{"formula": "SbPTeSe2", "sg": "Cm", "xc": "r2SCAN+D3(BJ)", "volume per atom [Å³/atom]": 27.5}
{"formula": "alpha-lead(II) oxide", "sg": "P4/nmm", "case": "+3% biaxial strain in the (110) plane", "xc": "optB88-vdW", "E_strain [meV atom⁻¹]": 8.115, "average in-plane normal stress (+ tensile, − compressive) [GPa]": 2.221}
{"formula": "PbCd3S4", "sg": "Cm", "case": "+3% biaxial strain in the (100) plane, other dimensions held", "xc": "MACE-MPA-0 (machine-learned potential)", "remark": "without LO-TO splitting", "highest phonon wavenumber at q = 0 (without LO–TO splitting) [cm^-1]": 259}
{"formula": "ZrTiNb2N4", "sg": "Pmm2", "xc": "PBEsol", "bulk resistivity at room temperature [μΩ cm]": 22.7}
{"formula": "Nb2Ru", "sg": "I4/mcm", "case": "on the lattice of Nb2Fe", "xc": "HSE06", "frequency of the lowest Γ-point optical mode (negative values denote imaginary frequencies) [cm^-1]": 103.9}
{"formula": "TiAl4", "sg": "I4/mmm", "xc": "PBEsol", "volume per atom [Å³/atom]": 16.0}
{"formula": "NbCu3", "sg": "Pm-3m", "xc": "HSE06", "theoretical energy gap [eV]": 0.00}
{"formula": "MoPt", "sg": "P4/nmm", "xc": "HSEsol", "electronic density of states near the Fermi level (within about 0.2 eV) [states/eV per atom]": 0.441, "mean carrier speed at the Fermi energy [10⁵ m/s]": 7.338}
{"formula": "Ba4SrAu2S7O", "sg": "Cm", "xc": "PBEsol", "remark": "doubtful: the gap is so narrow that the bands may be inverted", "harmonic average of the effective mass of holes over crystal directions [mₑ]": 0.770}
{"formula": "KTaO3 (potassium tantalate)", "sg": "Cmmm", "xc": "r²SCAN", "remark": "doubtful: two programs disagree under PBEsol", "static relative permittivity": 98.0, "measured": "KTaO3 (cubic perovskite, Pm-3m): static permittivity = 242"}
{"formula": "TaPd6Al", "sg": "P4/mmm", "xc": "EAM (force field)", "bulk modulus K [GPa]": 150}
{"formula": "Mg2ZnSSe2", "sg": "Imm2", "xc": "MACE-MPA-0 (machine-learned potential)", "volume per atom [Å³/atom]": 24.7}
{"formula": "hcp titanium", "xc": "PET-OMat-S (machine-learned potential)", "remark": "without LO-TO splitting", "highest phonon wavenumber at q = 0 (without LO–TO splitting) [cm^-1]": 241}
{"formula": "SrAu2GeSn", "sg": "Imm2", "xc": "PBEsol+D3", "remark": "doubtful: it includes the strain energy of another functional's geometry", "formation energy per atom [eV per atom]": -0.54}
{"formula": "Mg3HfTi2Ir3Ga3", "sg": "Imm2", "xc": "M05", "theoretical energy gap [eV]": 2.62}
{"formula": "MnCd3O4", "sg": "Pmmm", "xc": "AM05", "remark": "not the ground state", "theoretical energy gap [eV]": 0.00}
{"formula": "TaSnSe2", "sg": "P-6m2", "xc": "HSE06", "formation energy per atom [eV per atom]": -0.71}
{"formula": "BeZn3Te4", "sg": "I-42m", "case": "-2% biaxial strain in the (001) plane", "xc": "PBEsol", "remark": "without LO-TO splitting", "highest phonon wavenumber at q = 0 (without LO–TO splitting) [cm^-1]": 461}
{"formula": "MgHfIrAl", "sg": "F-43m", "xc": "PET-OMAD-S (machine-learned potential)", "isotropic shear modulus μ (Hill approximation) [GPa]": 50.26, "Young's modulus (Voigt–Reuss–Hill average) [GPa]": 135.2, "stiffness matrix element C11 [GPa]": 173.4, "stiffness matrix element C12 [GPa]": 132.0, "stiffness matrix element C44 [GPa]": 89.63, "Hill-averaged Poisson ratio": 0.345}
{"formula": "Mg3Hf2ZrIr3In3", "sg": "Imm2", "xc": "HSE06", "volume per atom [Å³/atom]": 17.7}
{"formula": "HgZn3SeTe2S", "sg": "Pm", "xc": "r²SCAN", "volume per atom [Å³/atom]": 26.1}
{"formula": "Ba2PtAl2", "sg": "R-3m", "xc": "HSE06", "volume per atom [Å³/atom]": 33.7}
{"formula": "Ag2HgSnSe2S2", "sg": "C2", "xc": "r2SCAN+D3(BJ)", "volume per atom [Å³/atom]": 25.8}
{"formula": "HfWSi2C4", "sg": "P3m1", "xc": "PET-OMAD-S (machine-learned potential)", "remark": "doubtful: the cell is unstable against strain in DFT", "stiffness matrix element C11 [GPa]": 331.9, "stiffness matrix element C12 [GPa]": 107.8, "stiffness matrix element C13 [GPa]": 130.2, "stiffness matrix element C33 [GPa]": 382.7, "stiffness matrix element C44 [GPa]": -57.11}
{"formula": "Zn4OTe3", "sg": "P-43m", "case": "-1.5% biaxial strain in the (001) plane", "xc": "PBEsol", "remark": "doubtful", "electronic density of states near the Fermi level (within about 0.2 eV) [states/eV per atom]": 0.209}
{"formula": "SrCaCd2Sn2", "sg": "P3m1", "xc": "HSE06", "frequency of the lowest Γ-point optical mode (negative values denote imaginary frequencies) [cm^-1]": 71.20}
{"formula": "MgCd2O3", "sg": "P-3m1", "xc": "HSE06", "theoretical E_g (direct) [eV]": 2.071}
{"formula": "Sc8In", "sg": "I4/mmm", "xc": "MACE-MPA-0 (machine-learned potential)", "volume per atom [Å³/atom]": 24.1}
{"formula": "stannite Ag2CdSnSe4", "xc": "r²SCAN", "volume per atom [Å³/atom]": 28.0}
{"formula": "InSeH", "sg": "P-1", "case": "on the lattice of AuSeH", "xc": "rVV10", "nearest-neighbor distance averaged over all atoms [Å]": 1.995, "average In-site bond length (first coordination sphere) [Å]": 2.824}
{"formula": "In2Ga3AlP6", "sg": "P3m1", "xc": "PET-MAD-S 1.6 (machine-learned potential)", "volume per atom [Å³/atom]": 22.1}
{"formula": "Y2Co2Ga", "sg": "Immm", "xc": "LDA", "remark": "doubtful: it includes the strain energy of another functional's geometry", "formation energy per atom [eV per atom]": -0.45}